Computed values

1. bcc Mo(211) under a thin melt-quenched Ru layer, areal atomic density of layer 33 nm⁻², 2 samples averaged, 146 Å² periodic surface cell: PBEsol + Boltzmann transport (remark: the same calculation in r2SCAN missed its lab check; a learned potential made the layer; so thin a layer can crystallize, which makes the result depend on the cell; the samples are probably one ordered structure) 1 - p (0 for a specular surface) 0.656, dρ/d(1/t) per surface in the thick-film limit, averaged over transport directions 7.31 μΩ cm nm, Δρ·d per surface, thick-film limit, I ∥ [1-1-1] 6.45 μΩ cm nm, Δρ·d per surface, thick-film limit, I ∥ [01-1] 8.16 μΩ cm nm
2. Al3Sc (scandium trialuminide) (Pm-3m, #221), coherent twin boundary with (111) as the twin plane, normal strain of −3% across the plane (negative = compressive), σ⊥ held at the resulting value and its work included: r2SCAN (remark: rough) dilatation normal to the fault plane -0.05 Å